r2SCAN+rVV10 predicts that an isolated slab with 6 metal-atom layers built from bulk ferroelectric Pca21 HfO2 in the (100) orientation (in-plane variable-cell relaxation, area A taken as cut, bare surfaces, polar axis ∥ [001]) (remark: not checked against measurements; the film left that phase as it relaxed, and what it became depends on the search) has an average Bader charge per cation in cation layer 1 from each surface, both sides averaged of 2.60 e, an average Bader charge per cation in cation layer 2 from each surface, both sides averaged of 2.64 e and an average Bader charge per cation in cation layer 3 from each surface, both sides averaged of 2.65 e.

r2SCAN+rVV10 gives an unsupported (100) nanosheet of 8 cation layers taken from cubic rock-salt MgO (Fm-3m) (double-sided adsorption, 1 NH3 per side per (2×2) cell of 35 Å²) (remark: not checked against measurements) an average Bader charge per cation in cation layer 1 from each surface, both sides averaged of 1.67 e, an average Bader charge per cation in cation layer 2 from each surface, both sides averaged of 1.67 e, an average Bader charge per cation in cation layer 3 from each surface, both sides averaged of 1.67 e and an average Bader charge per cation in cation layer 4 from each surface, both sides averaged of 1.67 e.

r2SCAN+rVV10 gives an isolated slab with 5 metal-atom layers built from bulk ferroelectric Pca21 Hf0.5Zr0.5O2 in the (111) orientation (P_s along c, interleaved Hf and Zr atomic layers, double-sided NH3 adsorption, 3 per side per 45 Å² cell) (remark: not checked against measurements) an average net cation charge from Bader analysis in cation layer 1, counted from the face with positive bound charge of 2.64 e, an average net cation charge from Bader analysis in cation layer 2, counted from the face with positive bound charge of 2.67 e, an average net cation charge from Bader analysis in cation layer 3, counted from the face with positive bound charge of 2.67 e, an average net cation charge from Bader analysis in cation layer 4, counted from the face with positive bound charge of 2.67 e and an average net cation charge from Bader analysis in cation layer 5, counted from the face with positive bound charge of 2.65 e.

r2SCAN+rVV10 gives an isolated slab with 6 metal-atom layers built from bulk ferroelectric Pca21 ZrO2 in the (010) orientation (polar axis along c, under +3% biaxial strain, clean surfaces) (remark: not checked against measurements; it may have no barrier to the lower form; only metastable) an average Bader charge per cation in cation layer 1 from each surface, both sides averaged of 2.58 e, an average Bader charge per cation in cation layer 2 from each surface, both sides averaged of 2.66 e and an average Bader charge per cation in cation layer 3 from each surface, both sides averaged of 2.68 e.

r2SCAN+rVV10 gives a free-standing (100) film of 12 cation layers cut from anatase (I41/amd) TiO2 (bare) (remark: not checked against measurements) an average cation Bader charge in cation layer 1 (counted from the surface with the higher vacuum level) of 2.28 e, an average cation Bader charge in cation layer 2 (counted from the surface with the higher vacuum level) of 2.33 e, an average cation Bader charge in cation layer 3 (counted from the surface with the higher vacuum level) of 2.36 e, an average cation Bader charge in cation layer 4 (counted from the surface with the higher vacuum level) of 2.36 e, an average cation Bader charge in cation layer 5 (counted from the surface with the higher vacuum level) of 2.36 e and an average cation Bader charge in cation layer 6 (counted from the surface with the higher vacuum level) of 2.36 e.

r2SCAN+rVV10 predicts that an isolated slab of 3 cation layers cleaved from bulk rutile SnO2 (P42/mnm) along the (110) plane (no adsorbates) (remark: not checked against measurements) has an average Bader charge per cation in cation layer 1 from each surface, both sides averaged of 2.52 e and an average Bader charge per cation in cation layer 2 from each surface, both sides averaged of 2.60 e.

r2SCAN+rVV10 gives a free-standing (100) film of 3 cation layers cut from body-centred tetragonal (P42/mnm) GaN (indices based on a 5.5 × 5.5 × 3.2 Å unit cell, bare surfaces) (remark: not checked against measurements) an average Bader charge per cation in cation layer 1 from each surface, both sides averaged of 1.60 e and an average Bader charge per cation in cation layer 2 from each surface, both sides averaged of 1.62 e.

r2SCAN+rVV10 gives a (0001)-cut slab of B4 (wurtzite, P63mc) ZnO with 6 cationic layers and vacuum on both sides (cell: 2×2, cell area: 36 Å², adsorbates per cell: 2 × (Cl⁻ on positive face + H⁺ on negative face)) (remark: not checked against measurements) an average net cation charge from Bader analysis in cation layer 1, counted from the face with positive bound charge of 1.26 e, an average net cation charge from Bader analysis in cation layer 2, counted from the face with positive bound charge of 1.27 e, an average net cation charge from Bader analysis in cation layer 3, counted from the face with positive bound charge of 1.27 e, an average net cation charge from Bader analysis in cation layer 4, counted from the face with positive bound charge of 1.27 e, an average net cation charge from Bader analysis in cation layer 5, counted from the face with positive bound charge of 1.27 e and an average net cation charge from Bader analysis in cation layer 6, counted from the face with positive bound charge of 1.27 e.

r2SCAN+rVV10 gives an unsupported ultrathin film of alpha-phase Ga2O3 (corundum, R-3c) consisting of 4 cation layers parallel to (01-12) (indices based on a 5.0 × 5.0 × 13.4 Å unit cell, bare surfaces) (remark: not checked against measurements) an average Bader charge per cation in cation layer 1 from each surface, both sides averaged of 1.92 e and an average Bader charge per cation in cation layer 2 from each surface, both sides averaged of 1.96 e.

r2SCAN+rVV10 predicts that a (0001)-cut slab of B4 (wurtzite, P63mc) AlN with 4 cationic layers and vacuum on both sides (cell: 2×2, cell area: 33 Å², adsorbates per cell: 3 × (F⁻ on positive face + H⁺ on negative face)) (remark: not checked against measurements) has an average net cation charge from Bader analysis in cation layer 1, counted from the face with positive bound charge of 2.44 e, an average net cation charge from Bader analysis in cation layer 2, counted from the face with positive bound charge of 2.41 e, an average net cation charge from Bader analysis in cation layer 3, counted from the face with positive bound charge of 2.41 e and an average net cation charge from Bader analysis in cation layer 4, counted from the face with positive bound charge of 2.41 e.

r2SCAN+rVV10 predicts that a free-standing (100)-cut slab of CaF₂-type CeO2 (Fm-3m) containing 6 cation planes (with 2 adsorbed H2O per face in a 29 Å² surface unit cell) (remark: not checked against measurements) has an average Bader charge per cation in cation layer 1 from each surface, both sides averaged of 2.43 e, an average Bader charge per cation in cation layer 2 from each surface, both sides averaged of 2.38 e and an average Bader charge per cation in cation layer 3 from each surface, both sides averaged of 2.38 e.